DFT results

Crystal, Space group, Functional, Average distance from Ge to its 7 nearest neighbors [Å], Average distance from Si to its 7 nearest neighbors [Å]
Ge3Pt6Si, C2/m, DFT-PBE, 2.601, 2.585